Computed values

Calculations on a C atom (in C12H29N3Ta; bonded to 3 H and C; one of 7 alike) of the adsorbed product of the step O-H* + Ta(NtBu)(NEt2)3 → O-Ta(NtBu)(NEt2)2* + HNEt2 on hydroxylated h-La2O3(0001) with 10.0 OH nm⁻² (surface coverage 0.83 nm⁻²) with r2SCAN on r2SCAN+rVV10 geometries (remark: one of several forms of this termination; the surface is metastable, as it has a lower form; the product may have lower forms; a little less sure, as it converged slowly) yield a Bader charge on C in the core-hole state, including the charge of the hole of -1.10 e and a change in adsorbate Bader electron population from the ground state to the core-hole state (overestimates electron transfer) of 0.11.

Calculations on a C atom (bonded to 3 F and C) of intact adsorbed CF3COOH on bare monoclinic HfO2(-111) (coverage 0.76 per nm²) with r2SCAN on r2SCAN+rVV10 geometries (remark: at best metastable, as a reacted form is lower; a bond of the surface opens) yield a ground-state partial charge on C from Bader analysis of 1.89 e, a Bader charge on C in the core-hole state, including the charge of the hole of 0.94 e and a change in adsorbate Bader electron population from the ground state to the core-hole state (overestimates electron transfer) of 0.23.

Calculations on a C atom (bonded to H, 2 C and Ru; one of 2 alike) of intact adsorbed tricarbonyl(1,3-cyclohexadiene)ruthenium on adsorbate-free Cu (111) facet (surface coverage 1.14 nm⁻²) with r2SCAN on r2SCAN+rVV10 geometries (remark: partly dissociated, with a bond stretched by over 18%; at best metastable, as a reacted form is lower) yield a ground-state partial charge on C from Bader analysis of -0.08 e, a Bader charge on C in the core-hole state, including the charge of the hole of -1.18 e, a change in adsorbate Bader electron population from the ground state to the core-hole state (overestimates electron transfer) of 0.85 and a CLS_max − CLS_min for C 1s over like atoms (initial state) of 0.08 eV.

With r2SCAN on r2SCAN+rVV10 geometries, we obtain for a C atom (in a molecule with no bond to the surface; bonded to H, 2 C and Pt; one of 4 alike) of intact adsorbed Pt(MeCp)Me3 on clean NiAl(110) surface (surface coverage 1.08 nm⁻²) a ground-state partial charge on C from Bader analysis of -0.13 e, a Bader charge on C in the core-hole state, including the charge of the hole of -1.23 e, a change in adsorbate Bader electron population from the ground state to the core-hole state (overestimates electron transfer) of 0.36 and a CLS_max − CLS_min for C 1s over like atoms (initial state) of 0.29 eV.

Calculations on a C atom (in C9H24HfN3; bonded to 2 H, N and C; one of 3 alike) of the adsorbed product of the step O-H* + Hf(NEtMe)4 → O-Hf(NEtMe)3* + HNEtMe on hydroxylated (0001) surface of α-Al2O3 with OH coverages of 5.1 nm⁻² (terminal) and 5.1 nm⁻² (bridging) (surface coverage 0.73 nm⁻²) with r2SCAN on r2SCAN+rVV10 geometries (remark: the product may have lower forms) yield a ground-state partial charge on C from Bader analysis of 0.41 e, a Bader charge on C in the core-hole state, including the charge of the hole of -0.71 e, a change in adsorbate Bader electron population from the ground state to the core-hole state (overestimates electron transfer) of 0.09 and a CLS_max − CLS_min for C 1s over like atoms (initial state) of 0.25 eV.

Calculations on a C atom (in CH2; bonded to 2 H, and to 3 W of the surface) of the adsorbed product of the step Me* → CH2* + H* (earlier: Me is adsorbed alone) on adsorbate-free W (110) facet (surface coverage 0.88 nm⁻²) with r2SCAN on r2SCAN+rVV10 geometries (remark: the product may have lower forms) yield a ground-state partial charge on C from Bader analysis of -0.97 e, a Bader charge on C in the core-hole state, including the charge of the hole of -1.41 e and a change in adsorbate Bader electron population from the ground state to the core-hole state (overestimates electron transfer) of 0.81.

With r2SCAN on r2SCAN+rVV10 geometries, we obtain for a C atom (in CO; bonded to O, and to Al of the surface) of the adsorbed product of the step Co(C5H5)(CO)* → Co(C5H5)* + CO* (earlier: CoCp(CO)2 dissociates at its bond to CO) on adsorbate-free Al (111) facet (surface coverage 0.91 nm⁻²) (remark: the product may have lower forms) a ground-state partial charge on C from Bader analysis of 0.63 e, a Bader charge on C in the core-hole state, including the charge of the hole of -0.04 e and a change in adsorbate Bader electron population from the ground state to the core-hole state (overestimates electron transfer) of 1.10.

With r2SCAN on r2SCAN+rVV10 geometries, we obtain for a C atom (in C4F5; bonded to F and 2 C, and to O of the surface) of reacted hexafluorobutadiene (split into F (on Ga) and C4F5 (on Ga and O)) on adsorbate-free β-Ga2O3(010) (surface coverage 0.73 nm⁻²) (remark: the surface is metastable, as it has a lower form; other products may be lower) a ground-state partial charge on C from Bader analysis of 1.24 e, a Bader charge on C in the core-hole state, including the charge of the hole of 0.23 e and a change in adsorbate Bader electron population from the ground state to the core-hole state (overestimates electron transfer) of 0.89.

Calculations on a surface C atom (bonded to 3 Si, and to O of the adsorbate; level with the adsorbate-free surface's top heavy atom) beside reacted O2 (turned into HO2 (with H from the slab, on C)) on H-terminated 4H-SiC(000-1) (one H per surface C) (surface coverage 1.02 nm⁻²) with r2SCAN on r2SCAN+rVV10 geometries (remark: other products may be lower) yield a ground-state partial charge on C from Bader analysis of -1.46 e and a Bader charge on C in the core-hole state, including the charge of the hole of -1.42 e.

Calculations on a C atom (bonded to O, and to Al of the surface) of intact adsorbed CO on AlN(0001) with 0.75 F per top-layer Al atom (surface coverage 1.00 nm⁻²) with r2SCAN on r2SCAN+rVV10 geometries (remark: the slab has an unscreened polarization field; a bond of the surface opens) yield a ground-state partial charge on C from Bader analysis of 1.03 e.

Calculations on a C atom (in C2H6Ga; bonded to 3 H and Ga; one of 2 alike) of the adsorbed product of the step GaMe3 → GaMe2* + Me* on bare wurtzite ZnO(10-10) (coverage 0.75 per nm²) with r2SCAN on r2SCAN+rVV10 geometries (remark: the product may have lower forms) yield a ground-state partial charge on C from Bader analysis of -0.38 e, a Bader charge on C in the core-hole state, including the charge of the hole of -1.24 e, a change in adsorbate Bader electron population from the ground state to the core-hole state (overestimates electron transfer) of 0.18 and a CLS_max − CLS_min for C 1s over like atoms (initial state) of 0.28 eV.

With r2SCAN on r2SCAN+rVV10 geometries, we obtain for a C atom (in a molecule with no bond to the surface; bonded to 3 H and O; 7.3 Å above the adsorbate-free surface's top heavy atom) of intact adsorbed Hf(OMe)4 on Ru(0001)-(1×1)-H with H in all fcc hollows (surface coverage 0.99 nm⁻²) (remark: the hole is probably overscreened in this small cell; a charge-transfer final state, so the main line may lie higher) a Bader charge on C in the core-hole state, including the charge of the hole of -0.61 e and a change in adsorbate Bader electron population from the ground state to the core-hole state (overestimates electron transfer) of 0.64.

With r2SCAN on r2SCAN+rVV10 geometries, we obtain for a C atom (bonded to 3 H and Pt; C-Pt 2.05 Å) of intact adsorbed Pt(MeCp)Me3 on clean Si(100)-p(2×2) surface with asymmetric dimers (surface coverage 0.85 nm⁻²) (remark: partly dissociated, with a bond stretched by over 18%; at best metastable, as a reacted form is lower) a ground-state partial charge on C from Bader analysis of -0.15 e, a Bader charge on C in the core-hole state, including the charge of the hole of -1.03 e and a change in adsorbate Bader electron population from the ground state to the core-hole state (overestimates electron transfer) of 0.18.

Calculations on a C atom (bonded to O and 2 C, and to O of the surface) of intact adsorbed acetone on clean monoclinic ZrO2(-111) slab (surface coverage 0.75 nm⁻²) with r2SCAN on r2SCAN+rVV10 geometries (remark: a bond of the surface opens) yield a ground-state partial charge on C from Bader analysis of 1.05 e, a Bader charge on C in the core-hole state, including the charge of the hole of -0.06 e and a change in adsorbate Bader electron population from the ground state to the core-hole state (overestimates electron transfer) of 0.65.

Calculations on a C atom (bonded to 3 H and N; C-N 1.47 Å; one of 4 alike) of intact adsorbed Sn(NMe2)4 on bare, unpassivated (001) surface of the C54 polymorph of TiSi2 (surface coverage 0.64 nm⁻²) with r2SCAN on r2SCAN+rVV10 geometries (remark: the thin slab distorts; the surface is metastable, as it has a lower form; partly dissociated, with a bond stretched by over 18%; at best metastable, as a reacted form is lower) yield a ground-state partial charge on C from Bader analysis of 0.32 e, a Bader charge on C in the core-hole state, including the charge of the hole of -0.80 e, a change in adsorbate Bader electron population from the ground state to the core-hole state (overestimates electron transfer) of 0.50 and a CLS_max − CLS_min for C 1s over like atoms (initial state) of 0.08 eV.

Calculations on a C atom (in C4H10Al; bonded to 3 H and C; one of 2 alike) of the adsorbed product of the step AlEt3 → AlEt2* + Et* on clean TiN(100) surface (surface coverage 0.86 nm⁻²) with r2SCAN on r2SCAN+rVV10 geometries (remark: the product may have lower forms) yield a ground-state partial charge on C from Bader analysis of 0.05 e and a CLS_max − CLS_min for C 1s over like atoms (initial state) of 0.10 eV.